crystal; space group; system; theory; calculated energy gap [eV]
Y₄GeBiSe₂; Imma; -1% biaxial strain in the (001) plane; DFT (r2SCAN); 0.00
In₂B₂Al₃As₇; R3m; -; AK13; 0.00